DFT results

r2SCAN+rVV10 run on (0001)-oriented β-Si3N4 with 6.0 NH2 and 6.0 NH surface species per nm², band of the symmetric C-H stretch of CH3 bonded to C (2 modes per cell) at the reacting site after the step Ru(dmbd)(CO)3 → Ru(dmbd)(CO)2* + CO (dmbd = 2,3-dimethylbutadiene), 1.5 nm² cell (remark: the product may have lower forms) finished: mean length of the bonds involved in the stretch = 1.096 Å, Cartesian force constant of the bonded pair projected onto the bond axis = 29.1 eV/Å²
r2SCAN+rVV10 run on clean Ir(111) surface, band of the C-H stretch of CH bonded to two C and Pt (2 modes per cell) at the reacting site after the step Pt(MeCp)Me3 → Pt(MeCp)Me2* + Me*, 1.0 nm² cell (remark: other bonds also changed, which the equation doesn't show; the product may have lower forms) finished: mean length of the bonds involved in the stretch = 1.083 Å, Cartesian force constant of the bonded pair projected onto the bond axis = 33.2 eV/Å²
DFT-PBEsol run on α-cristobalite SiO2(101) with a single-silanol density of 4.9 nm⁻², band of the O-H stretch of weakly hydrogen-bonded OH bonded to Hf and Si (one mode per cell) at the reacting site after the step O-HfBr3* + NH3 → O-HfBr2(NH2)* + HBr (earlier: HfBr4 binds at O-H and loses Br as HBr), 1.6 nm² cell (remark: another conformer than in r2SCAN+rVV10; the product may have lower forms) finished: mean length of the bonds involved in the stretch = 0.985 Å
DFT-PBEsol run on clean Al(111) surface, band of the symmetric Al-Mo stretch of Mo bonded to four Al, two Cl and O (mixed with the motion of the slab's own bonds; Mo-Cl stretch of Cl bonded to Mo; one mode per cell) at the reacting site after the step MoO2Cl2 → MoOCl2* + O*, 1.1 nm² cell (remark: the product may have lower forms) finished: mean length of the bonds involved in the stretch = 2.576 Å